DFT results

triclinic Sm(NH2SO3)3·2H2O (P-1); r2SCAN+rVV10; hole mass (along b): 9.0 m_e; hole mass (at 22° from a): 35 m_e; hole mass (at 22° from the normal to the ab plane): 47 m_e
SrZnAsBr (R-3m); r2SCAN+rVV10; hole mass (in the ab plane): 0.54 m_e
rhombohedral Bi6VO12 (R-3); r2SCAN meta-GGA; net moment: 0.00 μB per atom
rhombohedral La8P3Te3S (R-3m); r2SCAN+rVV10; states at the Fermi level per eV per atom of its element (La 5d): 0.67; states at the Fermi level per eV per atom of its element (La 4f): 0.082; states at the Fermi level per eV per atom of its element (P 3p): 0.056; states at the Fermi level per eV per atom of its element (Te 5s): 0.002; states at the Fermi level per eV per atom of its element (Te 5p): 0.067; states at the Fermi level per eV per atom of its element (S 3p): 0.057
Zr8Bi2S (C2/m); r2SCAN meta-GGA; field gradient Vzz (Bi): -11.3 ×10²¹ V/m²; field gradient's asymmetry (Bi): 0.09; quadrupole coupling size (Bi): 115 MHz; highest NQR line (Bi): 19.2 MHz; field gradient Vzz (S): -1.86 ×10²¹ V/m²; field gradient's asymmetry (S): 0.08
orthorhombic K2CuNbS4 (Fddd); r2SCAN+rVV10; electron density of states mass: 3.3 m_e; effective density of conduction states at 300 K: 1.5e+20 per cm³; distance to the next conduction band: 0.00 eV; hole mass: 2.5 m_e; hole density of states mass: 6.6 m_e; effective density of valence states at 300 K: 4.2e+20 per cm³
orthorhombic PbHgMnO4 (Imma); r2SCAN+U; states at Fermi level with spin-orbit coupling: 0.10 per eV per atom
tetragonal CrRu3Ga2 (P4/mmm); r2SCAN meta-GGA; nearest neighbours (Cr–Ru): 2.58 Å; nearest neighbours (Ru–Ga): 2.58 Å
trigonal LaRh2O6 (P-31m); r2SCAN shifted to the HSE06 gap; refractive index at 589 nm (across c): 1.85; refractive index at 589 nm (along c): 2.41
tetragonal In3Te (I4/mmm); r2SCAN+rVV10; volume: 28.5 Å³ per atom
monoclinic Au2ZrTe3 (C2/m); r2SCAN+rVV10; electrons per atom (filled shells, Au 5d): 9.7; band centre from the valence band top (filled shells, Au 5d): -4.57 eV; electrons per atom (filled shells, Zr 4d): 2.9; band centre from the valence band top (filled shells, Zr 4d): -2.85 eV; electrons per atom (filled shells, Te 5s): 1.8; band centre from the valence band top (filled shells, Te 5s): -11.63 eV
HfZr2InC (P4/mmm); r2SCAN meta-GGA; colour CIELAB (L*): 75; colour CIELAB (a*): 1; colour CIELAB (b*): -11; colour CIELAB (C*): 11
tetragonal Sc4Ni3Zn (P4/mmm); r2SCAN meta-GGA; unscreened plasma energy of free electrons: 5.38 eV; least unscreened plasma energy over polarisations: 5.31 eV; lowest plasmon: 13.62 eV; sunlight absorbed by an opaque piece: 42 %; daylight through a 10 nm film: 44 %; width of hyperbolic range: 0.00 eV
monoclinic NdY3S6 (P21/m); r2SCAN meta-GGA; mean Bader charge (Nd): 1.98 e; mean Bader charge (Y): 2.04 e; mean Bader charge (S): -1.35 e
monoclinic Pu2Cl5 (C2/c); r2SCAN+rVV10 shifted to the HSE06 gap; refractive index at long wavelengths: 3.34; electronic permittivity: 11.2; refractive index at 589 nm: 2.04; birefringence at long wavelengths: 2.536; birefringence at 589 nm: 0.290; onset of direct absorption at 1 per μm: 0.45 eV
orthorhombic CaFe5P3 (Cmcm); r2SCAN meta-GGA; nearest neighbours (Fe–P): 2.24 Å; nearest neighbours (Fe–Fe): 2.38 Å; nearest neighbours (Ca–P): 2.95 Å
trigonal Cs3Ag2InF9 (P-3m1); r2SCAN meta-GGA; mean Bader basin volume (Cs): 32.0 Å³; mean Bader basin volume (Ag): 16.5 Å³; mean Bader basin volume (In): 11.0 Å³; mean Bader basin volume (F): 14.6 Å³
tetragonal Mg2CuAg (P4/mmm); r2SCAN meta-GGA; reflectance (450 nm): 82 %; reflectance (550 nm): 79 %; reflectance (633 nm): 72 %; reflectance (650 nm): 71 %
Cs4USe4 (I-42m); r2SCAN+rVV10; effective density of valence states at 300 K: 1.6e+21 per cm³; distance to the next valence band of its spin: 0.00 eV; distance to the valence top of the other spin: 0.68 eV
orthorhombic Ti4PdC2 (Cmcm); r2SCAN meta-GGA; field gradient Vzz (Pd): -11.9 ×10²¹ V/m²; field gradient's asymmetry (Pd): 0.46; quadrupole coupling size (Pd): 189 MHz; highest NQR line (Pd): 54.6 MHz; field gradient Vzz (C): -0.24 ×10²¹ V/m²; field gradient's asymmetry (C): 0.84
Mg2NiTa2O8 (C2/c); r2SCAN+U; elastic constant (C44): 87.6 GPa; elastic constant (C55): 66.3 GPa; elastic constant (C66): 63.0 GPa; elastic constant (C15): 16.5 GPa; elastic constant (C25): 6.2 GPa; elastic constant (C35): 27.7 GPa
trigonal La2Ni4GaSi (P-3m1); r2SCAN meta-GGA (remark: metallic, and in good metals electrons carry most of the heat); bulk over shear modulus: 3.08; longitudinal sound speed: 4.54 km/s; transverse sound speed: 2.16 km/s; mean sound speed: 2.43 km/s; Debye temperature: 277 K; minimum lattice thermal conductivity: 0.72 W/(m K)
rhombohedral K8PaO6 (R-3); r2SCAN+rVV10; electrons per atom (filled shells, K 3p): 5.9; band centre from the Fermi level (filled shells, K 3p): -14.07 eV; electrons per atom (filled shells, Pa 6d): 1.7; band centre from the Fermi level (filled shells, Pa 6d): -2.74 eV; electrons per atom (filled shells, Pa 5f): 1.5; band centre from the Fermi level (filled shells, Pa 5f): -1.79 eV
V6MnGe (Pm-3); r2SCAN meta-GGA; magnetisation: 0.005 T; spin polarisation at Fermi level: 2 %